First-principles data

Q: What does CCSD(T)//ωB97X-D3(BJ) give for cleavage of the Al(OH2)–Cl bond in gas-phase AlCl(OH2) (remark: not checked against measurements; a structure keeps a stray imaginary mode)?
A: The dissociation energy at 0 K is 5.13 eV.

Task: estimate the CCSD(T)//ωB97X-D3(BJ) result for the gas-phase dissociation VBr4 → VBr3 + Br (remark: not checked against measurements; some of this molecule's thresholds have a large triples correction).
Answer: dissociation energy at 0 K 2.65 eV

Task: estimate the r²SCAN-D4//ωB97X-D3(BJ) result for the gas-phase dissociation Ir(acac)(CO)2 → Ir(acac)(CO) + CO (acac: acetylacetonato) (remark: not checked against measurements).
Answer: dissociation energy at 0 K 3.22 eV

Task: estimate the CCSD(T)//ωB97X-D3(BJ) result for the reaction ScI(g) → Sc(g) + I(g) (remark: not checked against measurements; includes a large, rough spin-orbit shift; a ground state's spin is unsure).
Answer: dissociation energy at 0 K 2.85 eV

Task: estimate the PBE0-D3(BJ)//ωB97X-D3(BJ) result for the gas-phase dissociation SiCpF → SiCp + F (remark: not checked against measurements).
Answer: dissociation energy at 0 K 6.10 eV

Q: What does PBE0-D3(BJ)//ωB97X-D3(BJ) give for the reaction NbO(g) → Nb(g) + O(g) (remark: not checked against measurements)?
A: The dissociation energy at 0 K is 7.33 eV.

Task: estimate the PBE0-D3(BJ)//ωB97X-D3(BJ) result for the gas-phase dissociation CoCl2(NCMe) → CoCl2 + MeCN (NCMe: acetonitrile) (remark: not checked against measurements).
Answer: dissociation energy at 0 K 0.91 eV

Task: estimate the PBE0-D3(BJ)//ωB97X-D3(BJ) result for cleavage of the NO3–H bond in gas-phase HNO3 (parent molecule: nitric acid) (remark: not checked against measurements).
Answer: dissociation energy at 0 K 4.17 eV